When trigonal NbSeTe (space group No. 156) is calculated with PBE+D3(BJ) (remark: doubtful), the mean density of states in a window of roughly ±0.4 eV centred on E$_{F}$ is 0.798 states/eV per atom.
When Au2CuSn3 (space group P63/mmc) is calculated with GGA-PBEsol, the mean density of states in a window of roughly ±0.4 eV centred on E$_{F}$ is 0.340 states/eV per atom.
When orthorhombic LiFeNbO$_{4}$ (space group No. 74) (+2.4% [100] uniaxial strain) is calculated with GGA-PBE, the mean density of states in a window of roughly ±0.4 eV centred on E$_{F}$ is 0.346 states/eV per atom, the near-E$_{F}$ spin polarization is -86.77 % and the maximum local spin moment is 3.590 Bohr magnetons.
When orthorhombic ordered Zr$_{0.5}$Ti$_{4.5}$Ge$_{3}$ (space group No. 38) (at 6 gigapascals) is calculated with GGA-PBEsol, the mean density of states in a window of roughly ±0.4 eV centred on E$_{F}$ is 0.681 states/eV per atom.
We ran vdW-DF2 on L12 Fe$_{3}$Ga (FM spin arrangement) and found that its mean density of states in a window of roughly ±0.4 eV centred on E$_{F}$ is 0.545 states/eV per atom, its near-E$_{F}$ spin polarization is -35.47 % and its maximum local spin moment is 2.334 Bohr magnetons. Measurements on Fe3Ga (Fm-3m) find an ordered moment of 2.18 μB (for Fe, 298 K, site D).
We ran DFT-LDA on cubic Zr$_{3}$VO$_{8}$ (space group No. 221) (at 2 gigapascals) and found that its mean density of states in a window of roughly ±0.4 eV centred on E$_{F}$ is 0.213 states/eV per atom, its near-E$_{F}$ spin polarization is 99.45 % and its maximum local spin moment is 1.022 Bohr magnetons.
We ran DFT-LDA on WTi3O8 (space group C2/m) (+2% biaxial strain in the (001) plane, other dimensions held) and found that its mean density of states in a window of roughly ±0.4 eV centred on E$_{F}$ is 0.553 states/eV per atom and its maximum local spin moment is 0.002 Bohr magnetons.
We ran DFT-LDA on orthorhombic W$_{4}$CoAl$_{7}$ (space group No. 44) and found that its mean density of states in a window of roughly ±0.4 eV centred on E$_{F}$ is 0.646 states/eV per atom.
We ran r²SCAN on La-123 (Ba$_{2}$LaCu$_{3}$O$_{7}$) (remark: doubtful) and found that its mean density of states in a window of roughly ±0.4 eV centred on E$_{F}$ is 0.290 states/eV per atom.
When rhombohedral W$_{3}$Nb$_{3}$Co$_{7}$ (space group No. 160) (constrained to the W$_{3}$Mo$_{3}$Co$_{7}$ lattice) is calculated with LAK, the mean density of states in a window of roughly ±0.4 eV centred on E$_{F}$ is 1.026 states/eV per atom.
When hexagonal Cu$_{2}$CoSe$_{3}$ (space group No. 187) is calculated with GGA-PBE, the mean density of states in a window of roughly ±0.4 eV centred on E$_{F}$ is 0.593 states/eV per atom, the near-E$_{F}$ spin polarization is -31.87 % and the maximum local spin moment is 1.659 Bohr magnetons.
When Mn3Co2PtGe6 (space group Cmmm) is calculated with GGA-PBEsol, the mean density of states in a window of roughly ±0.4 eV centred on E$_{F}$ is 0.555 states/eV per atom, the near-E$_{F}$ spin polarization is 9.42 % and the maximum local spin moment is 2.049 Bohr magnetons.
We ran GGA-PBEsol on monoclinic Ti$_{2}$PtNiSi$_{2}$ (space group No. 11) and found that its mean density of states in a window of roughly ±0.4 eV centred on E$_{F}$ is 0.514 states/eV per atom.
When trigonal Ge$_{2}$Si$_{9}$C (space group No. 156) (biaxially strained by +1.6% in the (0001) plane, cell otherwise fixed) is calculated with PBE+D3, the mean density of states in a window of roughly ±0.4 eV centred on E$_{F}$ is 0.079 states/eV per atom, the energy relative to the unstrained structure is 6.485 meV/atom and the avg. in-plane stress (+ = tension) is 3.232 GPa.
When cubic SiSe$_{2}$ (space group No. 205) is calculated with DFT-LDA, the mean density of states in a window of roughly ±0.4 eV centred on E$_{F}$ is 0.420 states/eV per atom.
We ran SCAN on trigonal HfV$_{2}$Si$_{3}$C$_{6}$ (space group No. 157) and found that its mean density of states in a window of roughly ±0.4 eV centred on E$_{F}$ is 0.418 states/eV per atom.
When orthorhombic ZrW$_{3}$S$_{8}$ (space group No. 25) is calculated with GGA-PBE, the mean density of states in a window of roughly ±0.4 eV centred on E$_{F}$ is 0.278 states/eV per atom.
When CuO (space group P63mc) is calculated with GGA-PBE, the mean density of states in a window of roughly ±0.4 eV centred on E$_{F}$ is 1.107 states/eV per atom and the near-E$_{F}$ spin polarization is -9.35 %.
We ran GGA-PBEsol on HfZrTi4N6 (space group C2) (+3.38% shear strain between [001] and [010]) and found that its mean density of states in a window of roughly ±0.4 eV centred on E$_{F}$ is 0.405 states/eV per atom, its energy relative to the unstrained structure is 6.238 meV/atom and its shear stress is 6.004 GPa.
When TaGeSi (space group P4mm) is calculated with GGA-PBEsol, the mean density of states in a window of roughly ±0.4 eV centred on E$_{F}$ is 0.281 states/eV per atom.
When hexagonal GeSe (space group No. 194) is calculated with rev-vdW-DF2, the mean density of states in a window of roughly ±0.4 eV centred on E$_{F}$ is 0.151 states/eV per atom and the energy relative to the rock-salt phase is 71.10 meV/atom.
We ran PBE+D3(BJ) on trigonal ordered AuGaS$_{0.75}$Se$_{1.25}$ (space group No. 156) and found that its mean density of states in a window of roughly ±0.4 eV centred on E$_{F}$ is 0.486 states/eV per atom.
We ran rev-vdW-DF2 on MnOF (space group Pnma) (-0.5% biaxial strain in the (100) plane) and found that its mean density of states in a window of roughly ±0.4 eV centred on E$_{F}$ is 0.213 states/eV per atom, its near-E$_{F}$ spin polarization is 98.66 %, its maximum local spin moment is 3.699 Bohr magnetons, its energy relative to the unstrained structure is 0.605 meV/atom and its avg. in-plane stress (+ = tension) is -1.338 GPa.
When tetragonal NbWCr$_{2}$N$_{2}$ (space group No. 129) (ε$_{biax}$ = +1.5% in the (100) plane) is calculated with GGA-PBE, the mean density of states in a window of roughly ±0.4 eV centred on E$_{F}$ is 0.463 states/eV per atom, the energy relative to the unstrained structure is 7.550 meV/atom and the avg. in-plane stress (+ = tension) is 7.247 GPa.
When orthorhombic Cr$_{3}$SiO$_{8}$ (space group No. 47) (+1.6% [001] uniaxial strain) is calculated with GGA-PBE, the mean density of states in a window of roughly ±0.4 eV centred on E$_{F}$ is 0.325 states/eV per atom, the near-E$_{F}$ spin polarization is 99.39 %, the maximum local spin moment is 1.776 Bohr magnetons, the energy relative to the unstrained structure is 3.081 meV/atom and the axial stress under uniaxial loading (tensile positive) is 6.738 GPa.
When monoclinic Ge$_{3}$Si$_{8}$C (space group No. 8) (-3% [100] uniaxial strain) is calculated with r²SCAN, the mean density of states in a window of roughly ±0.4 eV centred on E$_{F}$ is 0.063 states/eV per atom, the energy relative to the unstrained structure is 5.015 meV/atom and the axial stress under uniaxial loading (tensile positive) is -2.605 GPa.
We ran GGA-PBEsol on monoclinic ordered Sn$_{0.5}$Si$_{0.5}$Ge$_{4}$C (space group No. 8) (biaxially strained by +1.6% in the (010) plane, cell otherwise fixed) and found that its mean density of states in a window of roughly ±0.4 eV centred on E$_{F}$ is 0.111 states/eV per atom, its energy relative to the unstrained structure is 6.181 meV/atom and its avg. in-plane stress (+ = tension) is 3.131 GPa.
When hexagonal TaMo$_{3}$S$_{8}$ (space group No. 187) is calculated with PBE+D3(BJ), the mean density of states in a window of roughly ±0.4 eV centred on E$_{F}$ is 0.175 states/eV per atom.
When monoclinic Pt$_{2}$Bi$_{3}$Sb (space group No. 4) is calculated with GGA-PBEsol, the mean density of states in a window of roughly ±0.4 eV centred on E$_{F}$ is 0.326 states/eV per atom.
When trigonal B$_{2}$NP (space group No. 156) is calculated with r2SCAN+D3(BJ), the mean density of states in a window of roughly ±0.4 eV centred on E$_{F}$ is 0.210 states/eV per atom.
We ran GGA-PBE on Nb3AsP2 (space group Cm) (Cm order with 25% unlike pairs) and found that its mean density of states in a window of roughly ±0.4 eV centred on E$_{F}$ is 0.313 states/eV per atom and its total energy with respect to the Cm configuration with 42% unlike-atom pairs is -4.354 meV/atom.
We ran GGA-PBEsol on trigonal SnSi$_{2}$CGe$_{2}$ (space group No. 156) (-3% [0001] uniaxial strain) (remark: doubtful) and found that its mean density of states in a window of roughly ±0.4 eV centred on E$_{F}$ is 0.129 states/eV per atom.